| formula | space group | theory | result |
|---|---|---|---|
| SrMgZn | P-62m | r²SCAN | Zn 3d orbital occupancy per atom 10; occupied Zn 3d band centre relative to EF -7.29 eV |
| Pu2N2Te | I4/mmm | r²SCAN | Te 5s orbital occupancy per atom 1.6; occupied Te 5s band centre relative to EF -11.01 eV; Te 5p orbital occupancy per atom 4.2; occupied Te 5p band centre relative to EF -2.47 eV |
| KSbB2O6 | Cc | r²SCAN | B 2p orbital occupancy per atom 1.1; centroid of the occupied B 2p PDOS (E_VBM = 0) -4.73 eV; O 2p orbital occupancy per atom 5.0; centroid of the occupied O 2p PDOS (E_VBM = 0) -2.74 eV |
| Co2IrGa | F-43m | r²SCAN | Co 3d orbital occupancy per atom 7.7; occupied Co 3d band centre relative to EF -2.64 eV; Ir 5d orbital occupancy per atom 8.1; occupied Ir 5d band centre relative to EF -3.38 eV; Ga 4s orbital occupancy per atom 1.2; occupied Ga 4s band centre relative to EF -8.01 eV |
| Y3BiSb2 | Immm | r²SCAN+rVV10 | Y 4d orbital occupancy per atom 2.0; Bi 6s orbital occupancy per atom 1.6; occupied Bi 6s band centre relative to EF -10.82 eV; Bi 6p orbital occupancy per atom 3.9; occupied Bi 6p band centre relative to EF -2.18 eV; Sb 5s orbital occupancy per atom 1.5 |
| tetragonal Ga1 Pt2 Sc1 Sr1 | I-4m2, tetragonal | r²SCAN | Sc 3d orbital occupancy per atom 1.8; occupied Sc 3d band centre relative to EF -2.75 eV; Pt 5d orbital occupancy per atom 9.1; occupied Pt 5d band centre relative to EF -3.60 eV; Ga 4s orbital occupancy per atom 1.4; occupied Ga 4s band centre relative to EF -6.66 eV |
| trigonal Bi1 I1 Mg1 O6 | P312, trigonal | r²SCAN | O 2p orbital occupancy per atom 5.1; centroid of the occupied O 2p PDOS (E_VBM = 0) -2.90 eV |
| KTlGa2I4 | P2/m | r²SCAN+rVV10 | K 3p orbital occupancy per atom 6.0; centroid of the occupied K 3p PDOS (E_VBM = 0) -13.77 eV; Tl 6s orbital occupancy per atom 2.0; centroid of the occupied Tl 6s PDOS (E_VBM = 0) -4.66 eV; Tl 6p orbital occupancy per atom 1.0; Ga 4s orbital occupancy per atom 2.0 |